Within DFT-r2SCAN, Zn transport along the coincidence interface of Cu(111) with SiO2(0001) (α-quartz, O-terminated) (4:1 coincidence cell, rotation angle 0°, SiO2 strained by 2.8% and 2.8%) (remark: this method missed its lab check; an idealized interface) is found to have an energy difference between substitutional Zn and the most stable state of Zn there of 0.00 eV, an energy of the Zn_Cu–v_Cu pair above the most favourable Zn configuration there of 0.05 eV and a ΔE of the Zn interstitial or interstitialcy vs. the most stable Zn configuration there of 0.33 eV.